DFT results

HSE06-D3(BJ)//r2SCAN+rVV10 gives the reaction Si2H6(g) + H* → Si2H5* + H2(g) (exchange with a surface group; the molecule's Si atom gives one of its own H atoms to the leaving group, and takes the surface's) at a surface Si atom on Si(110):H (periodic surface cell, 1.25 nm²) (remark: not checked against measurements) an adsorption energy prior to reaction, negative for binding of -0.33 eV, a reaction energy from separated reactants to separated products of -0.40 eV, a reaction energy to the adsorbed product state, referenced to the separated reactants, before desorption of -0.46 eV and an E_des (product) of 0.06 eV.
r2SCAN+rVV10 predicts that the etch step (*O)2SiF2 + H(g) → (*O)SiHF2 + *O• (H• breaking the Si-O back bond, from the Si side; once the site has reacted with 1 HF) on hydroxylated low-cristobalite SiO2(101) with 4.9 non-geminal silanols per nm² (1.63 nm^2 surface supercell) (remark: not checked against measurements) has a pre-reaction adsorption energy, negative for a bound state of -0.08 eV and an energy change from the separated reactants to the product of 1.73 eV.